DFT results

At the r²SCAN with spin–orbit coupling level, valence-band holes in Ba₂WO₅ in No. 62 (remark: The holes are so heavy that they may hop rather than move in bands, which the calculation assumes) shows a Seebeck coefficient at 300 K (doping 1e+18 per cm³) of 743 μV/K, a Seebeck coefficient at 300 K (doping 1e+19 per cm³) of 545 μV/K, a Seebeck coefficient at 300 K (doping 1e+20 per cm³) of 347 μV/K and a Seebeck coefficient at 300 K (doping 1e+21 per cm³) of 157 μV/K.
According to r²SCAN with spin–orbit coupling, holes in gray As in R-3m (remark: The undoped crystal's own electrons and holes change the coefficient by 10 μV/K or more up to 10²⁰ per cm³ at 300 K, up to 10²¹ at 600 K and up to 10²¹ at 900 K, and the second set's often at heavier doping and lower temperature too. Those values hang on the overlap, and on giving electrons and holes the same relaxation time. r2SCAN can close a real gap. HSE06 gives these bands no gap) has a Seebeck coefficient at 300 K (doping 1e+18 per cm³) of 12 μV/K, a Seebeck coefficient at 300 K (doping 1e+19 per cm³) of 12 μV/K, a Seebeck coefficient at 300 K (doping 1e+20 per cm³) of 12 μV/K and a Seebeck coefficient at 300 K (doping 1e+21 per cm³) of 10 μV/K.